Compound	Space group	Case	Functional	Result
AlGaB$_4$N$_6$	Pm, monoclinic	biaxially strained by -3% in the (001) plane, cell otherwise fixed	DFT-r2SCAN	calculated lowest direct bandgap 3.046 eV
NaPd$_4$Sb$_2$	R-3m, rhombohedral	-	DFT-r2SCAN	density of electronic states g(E) within roughly 0.2 eV on either side of the Fermi level 0.477 states/eV per atom